[PET-MAD corrected by r2SCAN, by classical dynamics] Cu7Se4 (space group I41/amd), element: Cu, temperature: 600, vacancies: 0: log tracer diffusion coefficient of Cu (or its upper limit) at 600 K in the perfect crystal = -5.05 log₁₀ of cm²/s, activation energy of Cu's diffusion in the perfect crystal, in dynamics under a potential corrected by DFT = 0.20 eV